First-principles data

formula & system & method & remark & result \\
\hline
amorphous HfO2/amorphous InGa3Zn2O8 heterostructure & O atom (bonded to 1 H at 0.97 Å, 1 Ga at 1.95 Å, 1 Hf at 2.25 Å and 1 In at 2.29 Å; bonded to the added H; 2.0 Å into the amorphous InGa3Zn2O8 from the interface) at a Ga vacancy with added 3 H (charge 0; 2.5 Å into the amorphous InGa3Zn2O8 from the interface) in a stack & PBEsol ΔSCF on HSE06 geometries & atoms' shifts narrowly missed their lab check; one small model of the interface & O 1s core-level shift (CLS) referenced to the same atom in the defect-free cell 1.02 eV; O 1s core-level shift in the initial-state approximation, with respect to the same atom in the absence of the defect 0.39 eV; O 1s chemical shift due to final-state effects, relative to the same atom in the defect-free system 0.63 eV \\
sublimation In2(NHtBu)2(NMe2)4(s) → In2(NHtBu)2(NMe2)4(g) & molecular crystal, space group P21/c, Z = 2 in the primitive cell, hypothetical structure based on the Al analogue & PBE0-D4//rev-vdW-DF2 & the same calculation in rev-vdW-DF2 missed its lab check on differences between like compounds; the real compound may be bridged, and far less volatile & ΔE_sub (static, no vibrations) 116.5 kJ/mol; subl. enthalpy (298 K, ΔE_static − 2RT approximation) 111.5 kJ/mol; change in D4 dispersion energy on sublimation (static, gas minus crystal) 133.8 kJ/mol \\
SiH3Cl adsorbed on Si-terminated PtSi(011) (axes b < a < c) precovered with 3.8 CH3 per nm² & 1.58 nm² cell & rev-vdW-DF2 & - & silicon–hydrogen bond length in the adsorbate 1.49 Å; silicon–chlorine bond length in the adsorbate 2.07 Å \\
polar Pca2₁ phase of ZrO2 with 6.25 cat.% La and compensating vacancies on 1.56% of O sites & ε = +1% (biaxial), (111) film, Zr30La2O63 SQS supercell, uniform P reversal along the tetragonal-mediated path & GGA-PBEsol & not checked against measurements; the tetragonal structure is distorted & ΔEsw (switching barrier) 39.6 meV per formula unit; relative energy of the reversed state (initial state = 0, dopants not redistributed) 32.5 meV per formula unit; ½ΔP on switching, c-axis component 44.6 μC cm⁻² \\
pristine Pd(111) & recoil ejection of Pd from the surface, topmost Pd atom kicked along the outward surface normal, bonded by 9 Pd-Pd bonds, 0.79 nm² supercell, T = 0 K & RPBE on r2SCAN geometries & the same calculation in r2SCAN missed its lab check on differences between elements' cohesive energies & energy required to fully detach neutral Pd without re-optimisation of any atomic positions 3.88 eV \\
first intermediate in the aqueous cleavage of the Si-F bond of Si(SiH3)3-F (a cluster model of silicon after a halogen's etch) by water & 4 further explicit waters, in pure water, associative path; at this point: adduct & B3LYP-D4/C-PCM & - & Si(central)–F(leaving) bond length 1.717 Å; Si–O bond distance (new bond) 2.381 Å; angle between the newly formed bond and the leaving-group bond 178 deg \\
gas-phase reaction VCl4 + HI → VCl3I + HCl & - & ωB97X-D3(BJ) & - & activation entropy ΔS‡ at 298 K and 1 bar for the doublet pathway from isolated reactants -135.0 J/(mol K); ZPE contribution to ΔH‡ relative to the separated reactants on the doublet surface -1.9 kJ/mol \\
amorphous HfO2 between W(110) electrodes with 6.2 more O per nm² & added O atom (bonded to 3 W at 2.11 to 2.26 Å and 2 Hf at 2.41 to 2.43 Å; 1.4 Å outside the electrode's outer plane) at interstitial O (1.4 Å outside the electrode's outer plane) in a stack & PBEsol ΔSCF on r2SCAN geometries & atoms' shifts narrowly missed their lab check; one small model of the interface; the stack has a lower, rebuilt form; the shift's zero is unsure by a few tenths of an eV & shift in the oxygen 1s core-electron binding energy from its mean between 3 and 5.5 Å from the metal in defect-free amorphous HfO2 0.13 eV; O 1s binding-energy shift excluding final-state screening, referenced to the average 3 to 5.5 Å from the metal in amorphous HfO2 without the defect 0.94 eV; final-state relaxation contribution to the O 1s BE shift relative to the average for atoms 3 to 5.5 Å from the metal in pristine amorphous HfO2 -0.81 eV \\